DFT results

Ti2CoIr9 (P4/mmm, No. 123) was studied in r2SCAN, where its largest spin moment within a sphere equals 2.16 μB.
UPb (I41/amd, No. 141) was studied in r2SCAN, where its largest spin moment within a sphere equals 2.79 μB.
MoMn2Ir (Imm2, No. 44) was studied in r2SCAN, where its largest spin moment within a sphere equals 3.42 μB.
MnPdAuZn (I-4m2, No. 119) was studied in r2SCAN, where its largest spin moment within a sphere equals 4.15 μB.
Within r2SCAN+U, Li4Cr3Nb2V3O16 (Cm, No. 8) is found to have a largest spin moment within a sphere of 2.40 μB.
Within r2SCAN+U, AgCoRuF6 (P-31c, No. 163) is found to have a largest spin moment within a sphere of 2.65 μB.
Within r2SCAN+U, Ba2CoRuO6 (C2/m) is found to have a largest spin moment within a sphere of 2.87 μB.
Mg2CrB6 (Pbam) was studied in r2SCAN, where its largest spin moment within a sphere equals 2.11 μB and its best other order less best altermagnet equals -120 meV per magnetic atom.